Calculated properties

Within r2SCAN + spin-orbit coupling, Ba4SnTe5 [I4/mmm] is found to have a spin-orbit-induced spin splitting in the valence band of 0.00 meV, a valence-band spin-splitting constant of 0.00 eV Å, a conduction-band spin splitting of 0.00 meV and a k-linear conduction-band spin-splitting coefficient of 0.00 eV Å.
Within DFT (r2SCAN), hexagonal SrInSn intermetallic [P-6m2] is found to have a C_abs/V of a small sphere in water (400–700 nm) of 14 μm²/μm³ and a C_abs/V of a small sphere in water (700–1350 nm) of 11 μm²/μm³.
CsSr2IO6 [R3] was studied in DFT (r2SCAN), where its calculated Eg^dir (with SOC) equals 3.18 eV.
Within DFT (r2SCAN), Y5Au4In [P4/mmm] is found to have a density of states at the Fermi level of 0.58 per eV per atom.
Within DFT (r2SCAN), trigonal Sc2ZrCo3 intermetallic [P-3m1] is found to have a density of states at the Fermi level of 0.38 per eV per atom.
Ba3CrNp2O9 [P-3m1] was studied in hybrid DFT (HSE06), where its calculated direct gap Eg^dir equals 2.10 eV.
tetragonal NaSr2 intermetallic [I4/mmm] was studied in DFT (r2SCAN), where its L* equals 88, its CIELAB a* equals 1, its b* coordinate in CIELAB colour space equals 6 and its CIELAB chroma C* equals 6.
Li4O(CO3) [Cm] was studied in DFT (r2SCAN), where its hull distance equals 74 meV atom⁻¹, its cohesive energy per atom equals 4.75 eV/atom and its mass per unit volume equals 1.94 g cm⁻³.